First-principles data

According to r²SCAN with semicore states, an O atom (bonded to 1 In, 1 Ga and 2 Zn at 1.90 to 2.19 Å) in amorphous InGaZnO4 (cooled at 270 K/ps) (defect-free, quenched sample 1) (remark: such values missed their lab check; a learned potential made the glass) has a ¹⁷O quadrupole coupling constant (C_Q) of 2.65 MHz.
At the HSE06 level, hydrogen in an interstitial position neighboring germanium at the silicon position in α-quartz SiO2 (charge 0, spin 1/2, about C1 symmetry, nucleus: O with 1 Si at 1.62 Å and 1 Ge at 1.76 Å, 1.76 Å from the atom with the most spin) (remark: this charge is never the stable one) shows a ¹⁷O HFC principal value Aii (lowest in magnitude) of -31.2 MHz, a ¹⁷O principal hyperfine coupling constant (middle by magnitude) of -31.8 MHz, a ¹⁷O principal hyperfine coupling constant (largest in magnitude) of -95.4 MHz and a core spin-polarisation contribution to A_iso(¹⁷O) of 16.7 MHz.